rev-vdW-DF2//r2SCAN+rVV10 run on (NH2 + H)/Si(100)-(2×1) at one pair per dimer with all NH2 along the same edge of the row, reaction N-H* + Zr(NMe2)4 → N-Zr(NMe2)3* + HNMe2 (first ligand exchange), simulation cell of area 1.18 nm² (remark: r2SCAN+rVV10 missed its lab check on barriers) finished: activation barrier (from the adsorbed state) = 0.42 eV, transition-state energy (relative to the separated reactants) = -0.51 eV, reverse barrier (from the adsorbed products) = 0.63 eV, overall barrier (largest rise from any state to a later one, desorption included) = 0.61 eV